DFT results

gallium(III) nitride, substitutional In on the Ga site complexed with substitutional F on the N site (In_Ga–F_N), charge +1, spin 1/2, about Cs symmetry, nucleus: In with 3 N at 2.12 Å, part of the defect and with the most spin by PBEsol on HSE06 geometries (remark: this charge is never the stable one; the isotropic part lacks core polarization) → ¹¹⁵In isotropic hyperfine constant 2963 MHz, b(¹¹⁵In) (A∥ = a + 2b) 102 MHz
amorphous In-Ga-Zn oxide (In:Ga:Zn = 3:1:1), O atom (bonded to 3 In and 1 Zn; 2.99 Å from the defect) at an O vacancy with one H 2.7 Å away (charge -1; as H on metal; the missing O was bonded to 2 In and 1 Ga; the metals nearest to the vacant site are In at 1.5 Å, Ga at 1.7 Å, In at 2.9 Å, Zn at 3.2 Å and In at 3.3 Å) by r2SCAN meta-GGA (remark: such values missed their lab check; a learned potential made the glass; metals trap two of the electrons, and in HSE06 such forms are almost never as stable as charge +1; includes a lasting rearrangement of the glass) → ¹⁷O quadrupole coupling C_Q (eQV_zz/h) -3.56 MHz, EFG asymmetry parameter η 0.73
otherwise clean InP(111)A-2×2, reaction Cl* + H* → HCl(g) (recombinative desorption) at two bonded surface atoms (In-Cl and P-H), 1.80 nm² cell by r2SCAN+rVV10 → transition-state Bader charge of the reacting In atom 0.96 e, transition-state Bader charge of the reacting P atom -0.79 e, transition-state Bader charge of the reacting H atom 0.26 e, transition-state Bader charge of the reacting Cl atom -0.53 e
cobalt monoaluminide [Pm-3m], randomly distributed substitutional Al on Co sites, starting from ferromagnetic order, with defects on 12% of cobalt positions, or 6.1 out of 100 sites in the crystal by r2SCAN on PBEsol geometries (remark: this functional tends to overestimate metals' moments) → g(EF), electronic density of states per atom at the Fermi level 0.34 states/(eV atom)